First-principles data

Formula, Space group, Case, Functional, Remark, Result
La2GeMoO8, "I-4, #82", "V_Ge^0 defect, calculated in a cell of 48 atoms", r2SCAN, -, net magnetic moment of the simulation cell (spin only) 4 μB; maximum spin magnetic moment on a single atom 0.794 μB
Sr2Sb2Te, I4/mmm, "(100) surface, 6.4 Å film", HSE06, -, E_vac − EF 3.83 eV
CsK2At3, "P-3m1, #164", -, r²SCAN+rVV10, -, volume per atom 50.5 Å^3/atom
Ca3Zn, Cmcm, "Hf substituting for Ca (6-fold site), 1 in 18", PBEsol, -, "a-axis lattice constant 3.995 Å; b 12.74 Å; c 9.828 Å; doped-site bond distance d_avg, averaged over the 2 nearest neighbours 2.737 Å; ΔV_atom/V_atom -4.242 %"
Fe4Pd4Ni, "I4/mmm, #139", "(001)-oriented surface, thickness t = 7.2 Å", r²SCAN+rVV10, -, net magnetic moment μ 1.64 μB/atom
ordered Fe4NiIn0.5Ga1.5, "Pm, #6", -, PBEsol, -, net magnetic moment μ 1.22 μB/atom
Zr3Ti3SiAs2, "P-62m, #189", "(10-10)-oriented surface, thickness t = 12.0 Å", r²SCAN+SOC, -, density of states within about 0.2 eV of the Fermi energy 0.830 states/eV per atom
MgZrIrCo, "F-43m, #216", -, PBEsol, -, density of states within about 0.4 eV of the Fermi energy 0.437 states/eV per atom
CaRuBN, "P4/nmm, #129", "O_N defect, 1/8 substitution", HSE06, -, density of states within about 0.4 eV of the Fermi energy 0.369 states/eV per atom
Li2H6SO3, "Amm2, #38", -, SG4, -, hole effective mass (harmonic mean over directions) 1.190 m_0
L10 NiFe, P4/mmm, "(110) surface, 5.2 Å film", r²SCAN+rVV10, -, E_vac − EF 4.72 eV
ordered Sn0.125Ge0.75Si0.125, "Cm, #8", "V_Sn^0 defect (next to 2 Ge and 2 Si), calculated in a cell of 32 atoms", optB88-vdW, -, density of states within about 0.4 eV of the Fermi energy 0.161 states/eV per atom
tetragonal molybdenum digermanide, -, "Pb_Ge defect, 1/18 substitution", r2SCAN, -, "a-axis lattice constant 3.344 Å; c 8.287 Å; doped-site bond distance d_avg, averaged over the 10 nearest neighbours 2.818 Å; ΔV_atom/V_atom 2.666 %"
ScZr4N5, "I4/m, #87", "(110)-oriented surface, thickness t = 5.1 Å", LDA, doubtful: it includes the strain energy of another functional's geometry, specific surface energy 2.63 J m⁻²
YGa4, "Imma, #74", "(100)-oriented surface, thickness t = 6.6 Å", PBEsol, doubtful, density of states within about 0.2 eV of the Fermi energy 0.388 states/eV per atom
LaBiO2Te, "I4mm, #107", -, MACE-MPA-0 (machine-learned potential), -, Hill-averaged shear modulus GH 22.74 GPa; Young's modulus (Voigt–Reuss–Hill average) 61.95 GPa; elastic stiffness c11 143.3 GPa; elastic stiffness c12 53.98 GPa; elastic stiffness c13 47.17 GPa; elastic stiffness c33 102.8 GPa
TaRh2Al, "I4/mmm, #139", "(100)-oriented surface, thickness t = 8.1 Å", mBEEF, -, density of states within about 0.2 eV of the Fermi energy 0.652 states/eV per atom
ordered Cd0.8Hg0.2S0.8Se0.2, "R3m, #160", -, PET-OMAD-S (machine-learned potential), -, elastic stiffness c44 13.16 GPa; Poisson's ratio (Hill) 0.377; isotropic aggregate VP 3.756 km/s; transverse elastic wave velocity in the polycrystal 1.670 km/s; elastic Debye temperature θD 190.6 K
Cs2LiFeCl6, "Fm-3m, #225", "(110)-oriented surface, thickness t = 14.1 Å", MS-PBEl, not the ground state, VBM depth below vacuum 6.56 eV
MgZn6Se5Te2, R3m, "neutral Se vacancy (site 1 of 5), 42-atom cell, from the pure elements", PET-OMat-S+D3(BJ) (machine-learned potential), -, energy of formation 3.55 eV
Hf2Zr6CN7, "P-1, #2", "Ti_Zr defect (site 3 of 3), 1/12 substitution", r2SCAN, -, "a-axis lattice constant 3.229 Å; b 7.224 Å; c 8.556 Å; doped-site bond distance d_avg, averaged over the 6 nearest neighbours 2.247 Å; ΔV_atom/V_atom -1.143 %"
K2TlInO4, P2/m, "neutral O vacancy (next to 2 In and 1 Tl), 32-atom cell", DD-r²SCANH, -, theoretical maximum bandgap in the neighbourhood of the Fermi energy 2.999 eV; theoretical E_gap (HOMO-LUMO) 2.999 eV
VMn2Al5, "I4/mmm, #139", "(100)-oriented surface, thickness t = 5.7 Å", PBEsol+DMFT, -, maximum long-time d-shell magnetic moment in the paramagnetic phase 3.059 μB; largest instantaneous d-electron local moment 3.294 μB
Ca2CuFeO3Se, "P4/nmm, #129", "(100)-oriented surface, thickness t = 5.7 Å", HSE06, doubtful, spin polarization P close to the Fermi level -74.30 %